Simulation summary

Compound; Symmetry; System; Functional; Remark; Result
Ni₂Ru₂GeSi; P4mm, #99; -; r²SCAN; -; net moment 0.5 μB per atom
Al₄NbZr; F4̄3m, #216; -; HSE; -; bulk modulus 136 GPa
MgHg2Zn5Se8; P3m1; -; PET-OMAD-S+D3(BJ) (machine-learned potential); -; bulk modulus 61 GPa
NiTa; P4/nmm, #129; -; HSE; without LO-TO splitting; top optical phonon 233 cm⁻¹
Ge₃Si₂; R3̄m, #166; (0001)-plane biaxial strain: +3%; CAM-B3LYP; -; "calculated smallest direct gap 3.119 eV; energy relative to the unstrained cell 24.92 meV/atom; mean in-plane stress, positive in tension 5.823 GPa"
AlB2-type HfB₂; -; -1.5% [112̄0] uniaxial strain; rev-vdW-DF2; -; "density of states within about 0.2 eV of the Fermi level 0.093 states/eV per atom; energy relative to the unstrained cell 4.023 meV/atom; uniaxial stress, positive in tension -8.895 GPa"
CaSrS₂; R3̄m, #166; (101̄0)-plane biaxial strain: +3%; DD-RSH-CAM; -; calculated band gap 4.0 eV
AlLiI₄; I4̄, #82; (100)-plane biaxial strain: -1.5%; HSE; -; lowest optical phonon at the zone centre (negative if imaginary) 25.22 cm⁻¹
BaSrTe2; P4/mmm; -; PET-OMat-S (machine-learned potential); -; volume 41 Å³ per atom
Al₃In₃Sb₂As₄; P3m1, #156; (112̄0)-plane biaxial strain: -2%; GGA-PBEsol; -; "energy relative to the unstrained cell 7.836 meV/atom; mean in-plane stress, positive in tension -2.300 GPa"
Ru₂Ta; P6̄m2, #187; -; GGA-PBEsol; -; volume 15 Å³ per atom
V3S2; I4/mmm; -; vdW-DF-cx; -; density of states within about 0.2 eV of the Fermi level 0.686 states/eV per atom
AlInSe₃; Cc, #9; -; PET-MAD-S 1.6 (machine-learned potential); -; volume 28 Å³ per atom
CuAg₂Mo₂; I4mm, #107; -; MACE-MPA-0 (machine-learned potential); without LO-TO splitting; top optical phonon 194 cm⁻¹
SnIrHfLi; F4̄3m, #216; -; LDA; -; volume 16 Å³ per atom
Y6Al2N; Fm-3m; -; GGA-PBEsol; -; bulk modulus 66 GPa
Sc4Au3In; R-3m; at 1.5 GPa; r²SCAN+SOC; -; volume 20 Å³ per atom
In₂BiSbTe₆; Pm, #6; -; r²SCAN; -; calculated band gap 0.2 eV
Hg₄Cd₂Se₃S₃; P1, #1; -; GGA-PBEsol; without LO-TO splitting; top optical phonon 275 cm⁻¹
Sn₅Si₃; Amm2, #38; -; GGA-PBEsol; -; energy of formation 0.1 eV per atom
TaSn3S5Te2Se; Pm; -; r²SCAN; doubtful: it includes the strain energy of another functional's geometry; energy of mixing from TaSn3S5Se3 and TaSn3S5Te3 in the Pm structure 4.834 meV/atom
TiHf₃N₄; Pmm2, #25; -; r²SCAN; -; energy of formation -1.8 eV per atom
GeSnS2Se2; Pm; on the lattice of HfSnS2Se2; BEEF-vdW; -; calculated band gap 0.4 eV
SiSn; P6₃mc, #186; -; HSE; -; "lattice constant a 4.246 Å; lattice constant c 27.77 Å; density 4.498 g/cm³; mean distance to the nearest neighbour 2.600 Å; shortest distance from Sn to its first shell of neighbours 2.599 Å; longest distance from Sn to its first shell of neighbours 2.615 Å"